Calculated properties

With DFT (PBEsol), we obtain for NbCoSn in F-43m (+1.5% biaxial strain in the (001) plane) (remark: doubtful) a static relative permittivity of 37.